First-principles data

Within r2SCAN+D3(BJ), Ta2Se5 (Pmmn) (biaxially strained by -3% in the (001) plane, cell otherwise fixed) is found to have a hole mass (harmonic mean over directions) of 0.567 m_e, an energy relative to the unstrained cell of 14.97 meV/atom and a mean in-plane stress, positive in tension of -2.590 GPa.
Within r2SCAN+rVV10, Na2LiMnH6 (P-3m1) (remark: doubtful) is found to have a hole mass (harmonic mean over directions) of 7.765 m_e.
Na2CdSTe (P3m1) was studied in PBEsol, where its hole mass (harmonic mean over directions) equals 0.325 m_e.
Within vdW-DF2, NaAlSiO4 (I-4) (remark: doubtful) is found to have a hole mass (harmonic mean over directions) of 5.691 m_e.
SiH8 (I-4m2) (at 1 GPa) was studied in rev-vdW-DF2, where its hole mass (harmonic mean over directions) equals 2.380 m_e.
Be2Si2P3As (Pm) (P1-type order, 50% pairs of dissimilar atoms) was studied in r2SCAN (remark: doubtful: the gap is so narrow that the bands may be inverted), where its hole mass (harmonic mean over directions) equals 0.322 m_e.
Al2Si2O7 (P2_1/m) was studied in EV93, where its hole mass (harmonic mean over directions) equals 2.064 m_e.
SrHOCl (P6_3mc) (+0.75% (11-20) biaxial strain) was studied in r2SCAN (remark: doubtful), where its hole mass (harmonic mean over directions) equals 4.157 m_e.
Within r2SCAN+D4, fluorosilane (P2_1/c) (remark: doubtful) is found to have a hole mass (harmonic mean over directions) of 2.431 m_e.
Within r2SCAN+D3(BJ), C4H9PO4S (Pc) (+3% [001] uniaxial strain) is found to have a hole mass (harmonic mean over directions) of 1.875 m_e, an energy relative to the unstrained cell of 0.375 meV/atom and a uniaxial stress, positive in tension of 0.380 GPa.
NaGaS2 (I-42d) (lattice fixed to that of AgGaS2) was studied in TASK (remark: doubtful), where its hole mass (harmonic mean over directions) equals 1.016 m_e.
Within vdW-DF2, alpha-SnSe (Pnma) (+3.38% shear strain between [010] and [001]) is found to have a hole mass (harmonic mean over directions) of 0.349 m_e. Experiment gives unstrained SnSe (orthorhombic, Pnma) a hole mass of 0.15 m_e (density-of-states).
Within r2SCAN, MgCd5SeTe5 (P3m1) is found to have a hole mass (harmonic mean over directions) of 0.270 m_e.
Within mBEEF, gallium(II) sulfide (R-3m) (at a pressure of 1 GPa) is found to have a hole mass (harmonic mean over directions) of 0.482 m_e.
Cd3BeS2Te2 (Pmm2) was studied in r2SCAN, where its hole mass (harmonic mean over directions) equals 0.287 m_e.
Rb2CdGeTe4 (I-42m) was studied in r2SCAN, where its hole mass (harmonic mean over directions) equals 0.781 m_e.